Calculated properties

According to PBEsol, PbO [P4$_2$/mmc] has an isotropic Young's modulus in the Voigt–Reuss–Hill (VRH) scheme of 35.12 GPa, a Poisson's ratio ν$_H$ in the Hill approximation of 0.407, a polycrystalline longitudinal elastic wave velocity v$_l$ of 2.911 km s⁻¹, a speed of sound (shear waves, polycrystal) of 1.151 km s⁻¹ and a Debye temperature from elastic constants of 143.8 K.
According to PBEsol, Na$_3$N [P6$_3$/mmc] (remark: doubtful: the cell is unstable against strain in DFT) has an isotropic Young's modulus in the Voigt–Reuss–Hill (VRH) scheme of 29.33 GPa and a Poisson's ratio ν$_H$ in the Hill approximation of 0.356.